Simulation summary

Within DFT-r2SCAN, MgMnN2 (No. 62) is found to have a volume of 10.7 Å³ per atom.
NaLi2Ti3H3F18 (No. 1) (start: HSE06) was studied in G₀W₀@HSE06, where its least direct gap by G0W0 from HSE06 equals 9.71 eV and its excess of the least direct gap over the band gap by G0W0 from HSE06 equals 0.00 eV.
MgAuInSe2 (No. 11) was studied in r2SCAN+rVV10, where its volume equals 22.8 Å³ per atom.
Within DFT-r2SCAN, SrCa4Si2 (Pnma) is found to have a formation energy of -0.33 eV per atom.
Er2Fe15Co2 (No. 166) was studied in DFT-r2SCAN, where its density equals 8.35 g/cm³ and its states at Fermi level equals 0.49 per eV per atom.
RuIrTaSe6 (No. 1) was studied in r2SCAN+rVV10, where its magnetic moment equals 0.00 μB per atom.
Zn2WO5 (No. 14) was studied in DFT-r2SCAN, where its calculated band gap equals 3.52 eV.
Within DFT-r2SCAN, MgOs2O6 (110) (No. 34) is found to have a surface energy of 1.19 J/m².
CaFeScO4 (P21/m) was studied in r2SCAN+U, where its energy above competing phases equals 11 meV/atom.
LiZr2S3 (No. 182) was studied in DFT-r2SCAN, where its formation energy equals -1.79 eV per atom.
Cu4Hf3O8 (No. 166) (non-spin-polarized) was studied in DFT-r2SCAN, where its calculated least direct gap equals 2.16 eV.
Within DFT-r2SCAN, Na4WSe4S (No. 4) is found to have a density of 3.59 g/cm³, an energy above competing phases of 54 meV/atom and a cohesive energy of 3.49 eV/atom.
Within r2SCANh, α-quartz-type FePO4 (P3121) is found to have a band gap by r2SCANh of 3.68 eV and an excess of the least direct gap over the band gap by r2SCANh of 0.00 eV.
Within DFT-r2SCAN, V4Si (No. 15) is found to have a magnetic moment of 0.00 μB per atom.
Within DFT-r2SCAN, TiCu3Au2 (No. 64) is found to have a density of 12.36 g/cm³, an energy above competing phases of 38 meV/atom, a cohesive energy of 4.08 eV/atom and a states at Fermi level of 0.22 per eV per atom.
Within r2SCAN+rVV10, LaTiSbS6 (No. 14) is found to have a formation energy of -1.24 eV per atom.
LiFeRh4Al6 (No. 123) was studied in DFT-PBEsol, where its bulk modulus equals 176 GPa.
Within DFT-r2SCAN, SrLaAl (No. 10) is found to have a volume of 36.6 Å³ per atom.
Within r2SCAN+U+rVV10, SnV2O5 (No. 14) is found to have a formation energy of -2.29 eV per atom.
Fe2OCl4 (No. 12) was studied in r2SCAN+U+rVV10, where its magnetic moment equals 0.00 μB per atom.
Within DFT-r2SCAN, ZrMo2O6 (No. 14) is found to have a formation energy of -2.61 eV per atom.
ScAs3Se6 (No. 10) was studied in r2SCAN+rVV10, where its density equals 5.06 g/cm³, its energy above competing phases equals 13 meV/atom and its cohesive energy equals 3.54 eV/atom.
Within DFT-r2SCAN, Li2Zn3P2H2 (No. 122) is found to have a formation energy of -0.31 eV per atom.
Within DFT-r2SCAN, Zr2Rh3Si4 (No. 64) is found to have an energy given off on taking up N2 of 4.22 eV per molecule and a mass that the first step takes up as N2 of 4.3 %.